Calculations on NV⁻ in diamond with back Si+Si+Si at (+2, +2, 0)% strain, 2.4% ¹³C and 4.7% ²⁹Si with VASP (PBE) and PyCCE yield an isotropic hyperfine coupling of ¹³C at C1 of 84.6 MHz, a number of nuclear memories per center of 0.731, a Ramsey decay time of 1.28 µs and a T2,echo of 0.437 ms.